Within B3LYP-D4/C-PCM, the third transition state in the aqueous cleavage of the Si-Si bond of SiH2(OH)-Si(SiH3)2GeH3 (a cluster model of SiGe) by HF (3 further explicit waters, etchant at 1 mol/L, associative path; at this point: H transfer) is found to have a Si-Si distance (bond to the leaving group) of 4.730 Å and a magnitude of the imaginary frequency of 199 cm-1.

Within B3LYP-D4/C-PCM, the third intermediate in the aqueous cleavage of the Si-Si bond of SiHF2-SiH3 (a cluster model of silicon) by F⁻ (3 further explicit waters, etchant at 1 mol/L, associative path; at this point: with the bond broken and a new group on the center) is found to have a Si-Si distance (bond to the leaving group) of 6.101 Å, a Si-O distance (new bond) of 1.723 Å and an angle between the new bond and the bond to the leaving group of 3 degrees.

the reactant complex of the gas-phase oxidative addition WCp2 + Si2H6 → W(SiH3)2Cp2 (triplet) was studied in ωB97X-D3(BJ), where its Si-Si distance (bond that the reaction breaks) equals 2.33 Å, its Si-Si Mayer bond order (bond that the reaction breaks) equals 0.93, its W-Si distance (shorter bond that the reaction forms) equals 4.35 Å, its W-Si Mayer bond order (shorter bond that the reaction forms) equals 0.00, its W-Si distance (longer bond that the reaction forms) equals 4.37 Å and its W-Si Mayer bond order (longer bond that the reaction forms) equals 0.00.

Within B3LYP-D4/C-PCM, the first transition state in the aqueous cleavage of the Si-Si bond of Si(SiH3)(SnH3)(OH)-SiH3 (a cluster model of SiGeSn) by water (3 further explicit waters, in pure water, direct path with no adduct; at this point: Si-O forms, Si-Si breaks and H transfer) is found to have a Si-Si distance (bond to the leaving group) of 3.525 Å, a magnitude of the imaginary frequency of 46 cm-1, a Si-O distance (forming bond) of 1.688 Å and an angle between the forming bond and the bond to the leaving group of 172 degrees.

the second intermediate in the aqueous cleavage of the Si-Si bond of Si(SiH3)(CH3)(OH)-SiH3 (a cluster model of silicon with carbon) by HF2⁻ (3 further explicit waters, etchant at 1 mol/L, associative path; at this point: with the bond broken and a new group on the center) was studied in B3LYP-D4/C-PCM, where its Si-Si distance (bond to the leaving group) equals 4.136 Å, its Si-F distance (new bond) equals 1.643 Å and its angle between the new bond and the bond to the leaving group equals 102 degrees.

the first transition state in the aqueous cleavage of the Si-Si bond of Si(SiH3)(OH)2-SiH3 (a cluster model of silicon) by HF with acetic acid (3 further explicit waters, etchant at 1 mol/L, its parts already together, associative path; at this point: Si-F forms) was studied in B3LYP-D4/C-PCM, where its Si-Si distance (bond to the leaving group) equals 2.340 Å, its magnitude of the imaginary frequency equals 60 cm-1, its Si-F distance (forming bond) equals 2.241 Å and its angle between the forming bond and the bond to the leaving group equals 77 degrees.

Within B3LYP-D4/C-PCM, the first intermediate in the aqueous cleavage of the Si-Si bond of SiH(SiH3)2-SiH3 (a cluster model of silicon) by OH⁻ with N(CH3)4⁺ (3 further explicit waters, etchant at 1 mol/L, its parts already together, associative path; at this point: adduct) is found to have a Si-Si distance (bond to the leaving group) of 2.572 Å, a Si-O distance (new bond) of 1.854 Å and an angle between the new bond and the bond to the leaving group of 171 degrees.

the gas-phase conversion of SiH(CH3)3 to CH3Si(CH3)2SiH3 via silylation by Si2H6 with release of SiH4 was studied in ωB97X-D3(BJ), where its Si-Si distance (new bond in the first product) equals 2.33 Å, its Si-Si Mayer bond order (new bond in the first product) equals 0.93, its Hirshfeld charge on the Si at the reaction site in the first product equals 0.29 e, its Si-H distance (new bond in the second product) equals 1.48 Å, its Si-H Mayer bond order (new bond in the second product) equals 0.96 and its Hirshfeld charge on the Si in the second product equals 0.29 e.

Within B3LYP-D4/C-PCM, the transition state in the aqueous cleavage of the Si-Si bond of Si(SiH3)2(OH)-SiH3 (a cluster model of silicon) by HCl (3 further explicit waters, etchant at 1 mol/L, its parts already together, direct path with no adduct; at this point: Si-Cl forms, Si-Si breaks and 2 H transfers) is found to have a Si-Si distance (bond to the leaving group) of 3.544 Å, a magnitude of the imaginary frequency of 63 cm-1, a Si-Cl distance (forming bond) of 2.122 Å and an angle between the forming bond and the bond to the leaving group of 167 degrees.

Within B3LYP-D4/C-PCM, the third transition state in the aqueous cleavage of the Si-Si bond of SiF3-SiH3 (a cluster model of silicon) by OH⁻ (3 further explicit waters, etchant at 1 mol/L, associative path; at this point: Si-Si breaks) is found to have a Si-Si distance (bond to the leaving group) of 3.306 Å and a magnitude of the imaginary frequency of 133 cm-1.

Within B3LYP-D4/C-PCM, the second transition state in the aqueous cleavage of the Si-Si bond of Si(SiH3)2(OH)-SiH3 (a cluster model of silicon) by NH2O⁻ (3 further explicit waters, etchant at 1 mol/L, associative path; at this point: Si-Si breaks) is found to have a Si-Si distance (bond to the leaving group) of 3.576 Å and a magnitude of the imaginary frequency of 48 cm-1.

Within B3LYP-D4/C-PCM, the intermediate in the aqueous oxidation of the Si-Si bond of Si(SiH3)2(OH)-SiH3 (a cluster model of silicon) by H2O2 (3 further explicit waters, etchant at 1 mol/L, multistep oxidation; at this point: adduct) is found to have a Si-Si distance (bond to the leaving group) of 2.472 Å.